Computed values

Compound  Symmetry  Case  Theory  Result
Ni<sub>4</sub>Ta<sub>2</sub>O<sub>9</sub>  P-3c1  -  PBE+U  largest local spin magnetic moment μ<sub>spin</sub> 1.790 μ_B
EuPd<sub>2</sub>Ge<sub>2</sub>  P4/nmm  +1.5% biaxial strain parallel to (110), zero out-of-plane strain  PBE  largest local spin magnetic moment μ<sub>spin</sub> 6.499 μ_B; E<sub>strain</sub> 4.958 meV atom⁻¹; direction-averaged in-plane stress σ<sub>ip</sub> (positive for tension) 2.853 GPa